- rhombohedral ordered Al0.5In1.5O3 [No. 146], (0001)-plane biaxial strain: +1.6%: PET-OMat-S (machine-learned potential) volume per atom 12.2 Å³/atom